* BeB2C2 (Pmmn, no. 59): r²SCAN+rVV10 bulk modulus B0 204 GPa
* GaCoV6 (Pm-3, no. 200): r²SCAN formation energy -0.18 eV/atom
* CoIr3 (Pm-3m): r²SCAN V/N 13.5 Å³/atom
* BeSr2N2 (I4/mmm, no. 139): r²SCAN calculated density 4.09 g/cm^3, energy relative to competing phases -32 meV per atom, cohesive energy Ec 4.38 eV/atom
* GaScZnO4 (R3m, no. 160): DD-RSH-CAM with spin-orbit coupling theoretical minimum direct energy gap less the fundamental gap with the dielectric-dependent range-separated hybrid DD-RSH-CAM 0.00 eV
* TiCu3LiTe4 (P-43m, no. 215): r²SCAN+rVV10 magnetic moment 0.00 Bohr magnetons per atom
* SrTi2Bi2O (P4/mmm): r²SCAN calculated density 7.37 g/cm^3, energy relative to competing phases 22 meV per atom, cohesive energy Ec 4.45 eV/atom, Fermi-level density of states 0.19 per eV per atom
* NbGaO4 (C2/m, no. 12): HSE magnetic moment 0.00 Bohr magnetons per atom
* Mg2CdZn2S5 (Cm): r²SCAN clamped-ion permittivity ε∞ computed with the r2SCAN functional 4.67
* Ga4Ag4Hf3 (Immm, no. 71), (001) face: r²SCAN E_vac − EF 4.26 eV
* Ti5Si2C3 (R-3m): r²SCAN elastic shear modulus 142 GPa, Young's modulus of elasticity 339 GPa
* Sn3Ge (P-4m2, no. 115), (110) face: r²SCAN+rVV10 surface energy 0.80 J/m2
* In4Se5S (P1, no. 1): r²SCAN V/N 29.6 Å³/atom
* Ni8Si2P (C2/m, no. 12): r²SCAN theoretical band gap Eg 0.00 eV
* HoCu3Fe4O12 (Im-3), (110) surface: r²SCAN surface energy 1.10 J/m2
* CrAlSr2AsO3 (P4/nmm, no. 129): r²SCAN V/N 15.0 Å³/atom
* AlGaMn2 (Pmmm, no. 47): r²SCAN elastic shear modulus 75 GPa, Young's modulus of elasticity 180 GPa
* Zr3N (R-3c): r²SCAN calculated density 6.55 g/cm^3, energy relative to competing phases 13 meV per atom, cohesive energy Ec 6.49 eV/atom, Fermi-level density of states 0.78 per eV per atom
* Mg2ZnS3 (Fdd2): r²SCAN elastic shear modulus 25 GPa, Young's modulus of elasticity 66 GPa
* VAgK2Se4 (Fddd, no. 70): a fit to the RPA's screening (on r²SCAN's bands) inverse screening length 1.18 Å⁻¹
* Ti3Sr4O10 (I4/mmm, no. 139), Lu_{Ti}: r²SCAN, against HSE06's band edges acceptor level above the VBM 0.70 eV, deepest defect level measured from the nearest band edge 0.70 eV
* Al5RhSc (P4/mmm, no. 123), (112) face: r²SCAN surface energy 1.56 J/m2
* Al3PtTh (I4mm, no. 107): r²SCAN calculated density 8.57 g/cm^3, energy relative to competing phases -53 meV per atom, cohesive energy Ec 5.40 eV/atom, Fermi-level density of states 0.23 per eV per atom
* zircon-type ZrSiO4: r²SCAN calculated density 4.63 g/cm^3, energy relative to competing phases -41 meV per atom, cohesive energy Ec 7.02 eV/atom [experimental value: density = 4.6 g/cm³ (zircon, 298 K)]